When MnCoNi$_2$ intermetallic (#139) is calculated with r²SCAN, the computed E$_g$ is 0.00 eV.

When NaYb(CO$_3$)F$_2$ (#62) is calculated with r²SCAN, the net magnetic moment μ is 0.12 Bohr magnetons per atom.

We ran r²SCAN on TaFeRu2 (Fm-3m) and found that its atomic volume is 14.5 Å^3/atom.

As measured, BaTi2O5 (monoclinic, C2) has a density of 5.2 g/cm³ (single crystal). We ran r²SCAN on BaTi2O5 (C2/m) and found that its mass density is 5.11 g/cm^3.

We ran r²SCAN on the chromium palladium germanide Cr$_2$Pd$_8$Ge (#71) and found that its avg. Bader vol. (Cr) is 10.9 Å³, its avg. Bader vol. (Pd) is 16.8 Å³ and its avg. Bader vol. (Ge) is 12.0 Å³.

We ran r²SCAN on Sr$_2$PdZn$_4$Ga$_3$ intermetallic (#115) and found that its modulus of rigidity (G) is 27.4 GPa, its modulus of elasticity is 71.9 GPa, its ν is 0.31, its mass density is 6.24 g/cm^3, its bulk modulus of elasticity is 64.0 GPa and its elastic anisotropy (universal index) is 0.33.

We ran r²SCAN on UCu4Au (F-43m) and found that its number of 5d electrons per gold atom in filled states is 9.5 and its centroid of the occupied Au 5d PDOS (E$_F$ = 0) is -4.96 eV.

When 193Ir Mössbauer spectroscopy of Y$_6$RuIr$_5$ intermetallic (#71) is calculated with r²SCAN, the average isomer shift relative to Ir metal is 1.29 mm/s.